DFT results

PBEsol on HSE06 geometries run on C (Fd-3m), Be on C's site next to N on C's site, charge 0, spin 1/2, about Cs symmetry, nucleus: Be with 1 N at 1.62 Å and 3 C at 1.64 to 1.77 Å, part of the defect, 1.77 Å from the atom with the most spin finished: isotropic ⁹Be HFCC a_iso = 0.16 MHz, ⁹Be anisotropic hyperfine parameter b (A∥ = a + 2b) = -3.12 MHz, ⁹Be quadrupole coupling constant = -1.29 MHz, Voronoi atomic spin population ρ = 0.106 electrons